r²SCAN predicts that TaSnSe₄ (P2/m, monoclinic) (remark: doubtful: it includes the strain energy of another functional's geometry) has a formation energy per atom of -0.63 eV per atom.

GGA-PBEsol predicts that In2Ga2Sb3P (Cmm2) (1 + 1 superlattice) has an average DOS within approximately ±0.4 eV of the Fermi level of 0.057 states/eV per atom.

PET-MAD-S 1.6 (machine-learned potential) gives Mg₆SSe₅ (Cm, monoclinic) a bulk modulus of 49 GPa.

HSE gives a sheet of CrPI a computed E_g of 0.00 eV.

GGA-PBE gives TiGaAl₂Sb₄ (P4̄m2, tetragonal) a cell volume per atom of 30.7 Å³ per atom.

LDA gives CoNiSi₄ (R3̄m, rhombohedral) a cell volume per atom of 12.3 Å³ per atom.

GGA-PBE gives BaSrMg₄Bi₄ (P3̄m1, trigonal) (2/2 superlattice) a cell volume per atom of 33.8 Å³ per atom.

optB88-vdW predicts that HfMoC₂ (P3̄m1, trigonal) (remark: doubtful: it includes the strain energy of another functional's geometry) has a formation energy per atom of -0.24 eV per atom.

r²SCAN predicts that Mg2Zn2S3Se (Cm) (2 + 2 superlattice) has a cell volume per atom of 21.9 Å³ per atom.

GGA-PBEsol gives HfTiMo₂CN₃ (P3m1, trigonal) (2/2 superlattice) (remark: doubtful) an average DOS within approximately ±0.4 eV of the Fermi level of 0.612 states/eV per atom.

SevenNet-l3i5 (machine-learned potential) predicts that MoAlN₂ (P3m1, trigonal) has a stiffness matrix element C44 of 39.16 GPa and a highest phonon frequency at q = 0 for the cell used in the calculation of 732.1 1/cm.

r²SCAN gives HfZr₂MoC₂N₂ (Cm, monoclinic) (1/1 superlattice) a ρ of 8.545 g cm⁻³, an average nearest-neighbor distance of 2.241 Å, an a of 12.47 Å, a lattice parameter b of 3.191 Å, a length of lattice vector c of 5.542 Å and a β angle of the conventional unit cell of 116.2 deg.